Computed values

When Co_4 cluster on the clean RuAl(110) surface (most stable three-dimensional or standing geometry) is calculated with PBEsol, the minimum Co-Co interatomic distance in the cluster is 2.17 angstrom, the shortest distance to a surface Ru atom is 2.33 angstrom, the sum of the Bader charges of the cluster atoms is -0.63 e, the m_s of the cluster (Hirshfeld, net) is 6.6 μB and the adhesion energy from a single-point free-cluster reference at the supported geometry (positive if bound) is 9.32 eV.